First-principles data

- Li5 Pt1 (space group P-62m): MACE-MPA-0 (machine-learned potential) volume 15.6 Å^3/atom
- As1 S2 Sc3 (space group P-3m1): DFT (LDA) volume 17.5 Å^3/atom